DFT results

1. TlAuNBi (R3m), at 3 GPa: r2SCAN calculated E_gap 0.00 eV
2. SrLaInO4 (I4mm): GW (G0W0@PBE) calculated E_gap 4.43 eV